Calculated properties

2H-aluminium nitride, Sc(Al)-V(N) associate, charge 0, spin 1/2, about Cs symmetry, nucleus: N with 4 Al at 1.89 to 1.92 Å, 3.58 Å from the atom with the most spin, mean of 2 alike | HSE06 | ¹⁴N principal hyperfine coupling constant (smallest in magnitude) 4.97 MHz | ¹⁴N A-tensor eigenvalue of intermediate magnitude 5.05 MHz | A(¹⁴N) principal value (largest in magnitude) 7.07 MHz | core polarisation term of the ¹⁴N isotropic HFCC -0.47 MHz
zinc-blende boron nitride, Be(B)-V(N) associate, charge -1, spin 1/2, about Cs symmetry, nucleus: N with 4 B at 1.54 to 1.56 Å, 1.54 Å from the atom with the most spin, mean of 2 alike | HSE06 | ¹⁴N principal hyperfine coupling constant (smallest in magnitude) 3.05 MHz | ¹⁴N A-tensor eigenvalue of intermediate magnitude 3.18 MHz | A(¹⁴N) principal value (largest in magnitude) 7.11 MHz | core polarisation term of the ¹⁴N isotropic HFCC -0.43 MHz